1. InGaAlSb3 (Imm2), +1% uniaxial deformation along [001]: DFT (PBEsol) lowest zone-centre optic mode frequency (negative when imaginary) 41.04 cm^-1
2. ordered Zr1.5Ti0.5N (Amm2): WC density of states within about 0.4 eV of the Fermi energy 0.536 states/eV per atom
3. Sr2HfSnO6 (P4/mmm): DFT (PBE) calculated minimum vertical band gap 3.070 eV
4. InGaAsSb (P3m1), -1.2% biaxial strain in the (0001) plane: MACE-MPA-0 (machine-learned potential) volume 29.7 Å3/atom